{"formula": "RbAgSnBi2", "sg": "I4/mmm", "xc": "DFT (r2SCAN)", "net spin moment [Bohr magnetons per atom]": 0.00}
{"formula": "Sn3Co3As4", "sg": "No. 61", "xc": "r²SCAN+rVV10", "net spin moment [Bohr magnetons per atom]": 0.00}
{"formula": "NiTiSi", "sg": "No. 189", "xc": "DFT (r2SCAN)", "remark": "the magnetic order is undecided", "net spin moment [Bohr magnetons per atom]": 0.05}
{"formula": "Na2Mg6C7O21", "sg": "No. 190", "xc": "hybrid DFT (HSE06)", "net spin moment [Bohr magnetons per atom]": 0.00}
{"formula": "Ga2Mg2PN5", "sg": "No. 1", "xc": "r²SCAN+rVV10", "net spin moment [Bohr magnetons per atom]": 0.00}
{"formula": "GaSiO5B", "sg": "No. 4", "xc": "DFT (r2SCAN)", "net spin moment [Bohr magnetons per atom]": 0.00}
{"formula": "Ti2Si2O7", "sg": "No. 43", "xc": "r²SCAN+U", "net spin moment [Bohr magnetons per atom]": 0.00}
{"formula": "AlMn4Si3", "sg": "No. 63", "xc": "DFT (r2SCAN)", "net spin moment [Bohr magnetons per atom]": 0.00}
{"formula": "CdCu2O2", "sg": "No. 141", "xc": "r²SCAN+U+rVV10", "net spin moment [Bohr magnetons per atom]": 0.00}
{"formula": "CuTb2O4", "sg": "No. 64", "xc": "r²SCAN+U", "remark": "4f moments left out", "net spin moment [Bohr magnetons per atom]": 0.00}
{"formula": "SnGeC", "sg": "No. 164", "xc": "DFT (r2SCAN)", "net spin moment [Bohr magnetons per atom]": 0.00}
{"formula": "HfFeMnN3", "sg": "No. 36", "xc": "DFT (r2SCAN)", "net spin moment [Bohr magnetons per atom]": 0.00}
{"formula": "Cr2GeC MAX phase", "sg": "P63/mmc", "xc": "DFT (PBEsol)", "remark": "the magnetic order is undecided", "net spin moment [Bohr magnetons per atom]": 0.00}
{"formula": "tetragonal V2FeO4", "xc": "DFT (r2SCAN)", "net spin moment [Bohr magnetons per atom]": 0.00, "measured": "V2FeO4 (spinel, Fd-3m): saturation moment per atom = 0.279 μB"}
{"formula": "In2BaGe6As2", "sg": "No. 164", "xc": "DFT (r2SCAN)", "net spin moment [Bohr magnetons per atom]": 0.00}
{"formula": "Ti5B8C", "sg": "No. 166", "xc": "DFT (r2SCAN)", "net spin moment [Bohr magnetons per atom]": 0.00}
{"formula": "Mo4Be3ZnN8", "sg": "No. 6", "xc": "DFT (PBEsol)", "net spin moment [Bohr magnetons per atom]": 0.00}
{"formula": "V4HfO6", "sg": "No. 162", "xc": "r²SCAN+U", "net spin moment [Bohr magnetons per atom]": 0.00}
{"formula": "Bi2FeTe5", "sg": "P21/c", "xc": "r²SCAN+rVV10", "net spin moment [Bohr magnetons per atom]": 0.00}
{"formula": "WP2Se7", "sg": "C2", "xc": "r²SCAN+rVV10", "net spin moment [Bohr magnetons per atom]": 0.00}
{"formula": "ZrBi2O5", "sg": "No. 1", "xc": "r²SCAN+rVV10", "net spin moment [Bohr magnetons per atom]": 0.00}
{"formula": "GaSbPo2", "sg": "No. 166", "xc": "r²SCAN+D4", "net spin moment [Bohr magnetons per atom]": 0.00}
{"formula": "W2Ge", "sg": "No. 11", "xc": "DFT (r2SCAN)", "net spin moment [Bohr magnetons per atom]": 0.00}
{"formula": "KMgZnSbTe", "sg": "Pnma", "xc": "HSE06+D3", "net spin moment [Bohr magnetons per atom]": 0.00}
{"formula": "Li2Si2O5·10H2O", "sg": "No. 41", "xc": "r²SCAN+rVV10", "net spin moment [Bohr magnetons per atom]": 0.00}
{"formula": "Fe17Rb14O32", "sg": "No. 155", "xc": "r²SCAN+U", "net spin moment [Bohr magnetons per atom]": 0.06}
{"formula": "PdMn4Nb5", "sg": "No. 12", "xc": "DFT (PBEsol)", "net spin moment [Bohr magnetons per atom]": 0.00}
{"formula": "manganese ferrite (MnFe2O4)", "sg": "No. 6", "xc": "r²SCAN+U", "net spin moment [Bohr magnetons per atom]": 0.71, "measured": "MnFe2O4 (spinel, Fd-3m): saturation moment per atom = 0.714 μB"}
{"formula": "Ti4C", "sg": "P21/m", "xc": "DFT (r2SCAN)", "net spin moment [Bohr magnetons per atom]": 0.00}
{"formula": "Rb12GaGe4TaS18", "sg": "No. 8", "xc": "r²SCAN+rVV10", "net spin moment [Bohr magnetons per atom]": 0.00}
{"formula": "MoMn2O5", "sg": "No. 141", "xc": "DFT (r2SCAN)", "net spin moment [Bohr magnetons per atom]": 0.00}
{"formula": "Ag2PdMo", "sg": "No. 11", "xc": "DFT (r2SCAN)", "net spin moment [Bohr magnetons per atom]": 0.00}